Computed values

At the GGA-PBEsol level, RbSnInBr₂Cl₄ (C2, #5) (remark: doubtful: the cell and its end members may not have kept one structure) shows a ΔH_mix relative to RbSnInCl₆ (P312) and RbSnInBr₆ (P312) of -0.723 meV/atom.